First-principles data

When PtSi (Pnma) (MnP-type structure, axes b < a < c, in tension along [100], other stresses relaxed) is calculated with r2SCAN (remark: in r2SCAN the structure is unstable, or nearly so, even before it's strained), the minimum Pt–Pt distance at maximum stress among atoms that are neighbors in the unstrained crystal is 2.89 Å, the maximum Pt-Pt distance at maximum stress among pairs that are neighbors at zero strain is 3.22 Å, the smallest platinum–silicon separation at maximum stress between atoms that were neighbours at zero strain is 2.38 Å, the largest separation of initially neighbouring platinum and silicon atoms at the highest stress reached is 2.95 Å, the minimum Si–Si distance at maximum stress among atoms that are neighbors in the unstrained crystal is 2.88 Å and the maximum Si-Si distance at maximum stress among pairs that are neighbors at zero strain is 2.88 Å.